Simulation summary

formula  system  theory  remark  absolute electrostatic potential energy difference between the vacuum regions on either side of the slab [eV]
free-standing (011) slab of monoclinic (P21/c) Hf₀.₅Zr₀.₅O₂ with 8 cation layers  Hf and Zr on alternating planes, each surface covered with 1 H₂O per 38 Å² cell  LDA on r2SCAN+rVV10 geometries  not checked against measurements; sensitive to the arrangement of H  0.01